ZrTi2PdSi4 [Pm]; WC; energy of formation -0.66 eV/atom
PdNb2Se5S [Cm]; r2SCAN+D3(BJ); energy of formation -0.85 eV/atom
SnSb3Te6 [Cm], two-dimensional structure, 1-layer; MACE-MPA-0 (machine-learned potential) (remark: doubtful: it includes the strain energy of another functional's geometry); energy of formation -0.17 eV/atom
spinel Sc2CdS4; DFT (LDA); energy of formation -1.69 eV/atom
RbLiSnBrCl5 [P1]; SevenNet-l3i5+D3(BJ) (machine-learned potential); energy of formation -1.51 eV/atom
Ge2SnN4 [R3m]; DFT (LDA) (remark: doubtful: it includes the strain energy of another functional's geometry); energy of formation -0.19 eV/atom
La8Bi2SbAs3Te2 [P-1]; DFT-PBEsol; energy of formation -1.40 eV/atom
La3IrNi2Sn3 [P-62m]; DFT-PBEsol; energy of formation -0.71 eV/atom
Al6S2OSe6 [Imm2]; MACE-MPA-0 (machine-learned potential); energy of formation -1.11 eV/atom
BaCa2Ni3Sn3Ge6 [Fmm2]; BLYP (remark: doubtful: it includes the strain energy of another functional's geometry); energy of formation -0.26 eV/atom
FeCoB [Ima2]; MACE-MPA-0 (machine-learned potential); energy of formation -0.30 eV/atom
Ta3WSe8 [Cm], sheet, 1 layer; rVV10; energy of formation -0.56 eV/atom
Sr2ScAgTe4 [P2/m]; PET-OMAD-S (machine-learned potential); energy of formation -1.17 eV/atom
Mg3CdHgSeTe4 [P1]; PBEsol+D3; energy of formation -0.61 eV/atom
Sc2HfSiO7 [Cm]; MACE-MPA-0 (machine-learned potential); energy of formation -3.46 eV/atom
MgLaNO [Pca21]; DFT-HSE06; energy of formation -2.01 eV/atom